Computed values

HSE06 gives near-interface V_Si in a SiO2/Si0.5Ge0.5(001) stack (Si0.5Ge0.5 strained to Si) (0.9 Å into the Si0.5Ge0.5 from interface 1, at a site bonded to 1 Ge + 2 O + 1 Si) (remark: one site in one model; the defect moves or rebonds away from this site) a net spin moment of the cell at charge 0 of 0.00 μ_B and a shortest O-Si internuclear distance across the vacancy with the defect in charge state 0 of 1.62 Å.
HSE06 gives a Si dangling bond (backed by two N and one O) with B in place of the Si near the interface of Si2N2O on Si(001) (3.4 Å into the amorphous Si2N2O from interface 2) (remark: one site in one model) a net spin moment of the cell at charge 0 of 0.00 μ_B, a d_min of the B atom (bond to O, q = 0) of 1.418 Å and an IAO atomic charge of B for the defect in charge state 0 of 0.57 e.
HSE06 predicts that O-deficient site (V_O) with added H close to the a-HfO2/a-InGaZnO4 interface (within non-crystalline InGaZnO4, 6.3 Å from interface no. 1) (remark: one site in one model; the passivant doesn't stay bonded at the defect; its depth differs with its charge) has a net spin moment of the cell at charge +2 of 1 μ_B, a d_min of the H atom (bond to O, q = +2) of 1.016 Å, an IAO atomic charge of H for the defect in charge state +2 of 0.37 e and a largest Hirshfeld-projected spin on any one atom, an Ga atom, charge state +2 of 0.36 μ_B.
HSE06 gives a Ge dangling bond (backed by two O and one Ge) with P in place of the Ge near the interface of GeO2 on Ge(001) (model 2) (1.2 Å into the amorphous GeO2 from interface 1) (remark: one site in one model; the defect moves or rebonds away from this site; its depth differs with its charge) a net spin moment of the cell at charge +1 of 1 μ_B, a d_min of the P atom (bond to O, q = +1) of 1.542 Å, an IAO atomic charge of P for the defect in charge state +1 of 1.71 e and a largest Hirshfeld-projected spin on any one atom, an Ge atom, charge state +1 of 0.26 μ_B.
HSE06 gives V_O + 2 F near the m-HfO2(001)/a-SiO2 interface (within non-crystalline SiO2, 0.6 Å from interface no. 1) (remark: one site in one model) a net spin moment of the cell at charge +1 of 1 μ_B and a largest Hirshfeld-projected spin on any one atom, an O atom, charge state +1 of 0.53 μ_B.
HSE06 gives an As dangling bond backed by one each of Al, Ga and In, with an S atom added, near the interface of Al2O3 on As-terminated In0.5Ga0.5As(001) (0.8 Å inside In0.5Ga0.5As from interface 2, where its bottom As-terminated (001) surface meets Al2O3) (remark: one site in one model; the passivant also bonds to other atoms) a net spin moment of the cell at charge 0 of 1 μ_B, a d_min of the S atom (bond to Al, q = 0) of 2.255 Å, an IAO atomic charge of S for the defect in charge state 0 of -0.38 e and a largest Hirshfeld-projected spin on any one atom, an As atom, charge state 0 of 0.69 μ_B.
HSE06 gives O on C's site near the interface of SiO2 on the polar faces of 4H-SiC (6.2 Å into the 4H-SiC from interface 2, the C face, (000-1), of 4H-SiC against SiO2, at a site bonded to 4 Si) (remark: one site in one model) a net spin moment of the cell at charge +2 of 0.00 μ_B, a d_min of the O atom (bond to Si, q = +2) of 1.981 Å and an IAO atomic charge of O for the defect in charge state +2 of -0.74 e.
HSE06 gives O at the site of an arsenic dangling bond with three Ga neighbours, near the interface of a HfO2 on GaAs(110) stack (in GaAs, 1.1 Å from interface 2 (lower (110) face of GaAs, against HfO2)) (remark: one site in one model) a net spin moment of the cell at charge 0 of 0.00 μ_B, a d_min of the O atom (bond to Ga, q = 0) of 1.911 Å and an IAO atomic charge of O for the defect in charge state 0 of -0.77 e.
HSE06 predicts that vacant Ga site near the interface of pseudomorphic Al0.5Ga0.5N on GaN(0001) (GaN side of interface 1, the Ga-face (0001) of GaN facing Al0.5Ga0.5N, 1.0 Å in, 4 N neighbours) (remark: one site in one model) has a net spin moment of the cell at charge 0 of 3 μ_B, a shortest N–N internuclear distance across the vacancy with defect charge q = 0 of 3.47 Å and a largest Hirshfeld-projected spin on any one atom, an N atom, charge state 0 of 0.71 μ_B.
HSE06 gives an O vacancy with added H and F near the interface of HfO2/SiO2 on Si(001) (0.1 Å inside the amorphous SiO2 layer from interface 1, the top (001) Si face) (remark: one site in one model) a net spin moment of the cell at charge 0 of 0.00 μ_B.
HSE06 gives the adjacent Mn_W–O_Se complex in free-standing monolayer 2H-WSe2 (remark: may be a broken-symmetry spin state; such sites, shapes and spins missed their lab check) a total magnetic moment (spin only) in charge state 0 of 1 μ_B, a total magnetic moment (spin only) in charge state -1 of 2 μ_B and a total magnetic moment (spin only) in charge state -2 of 3 μ_B.
HSE06 predicts that V_N near the SiO2/GaN(1-100) interface (GaN side of interface 1, depth 1.7 Å, 4 Ga first neighbours) (remark: one site in one model; the defect moves or rebonds away from this site) has a net spin moment of the cell at charge +1 of 0.00 μ_B and a shortest Ga–Ga internuclear distance across the vacancy with defect charge q = +1 of 3.19 Å.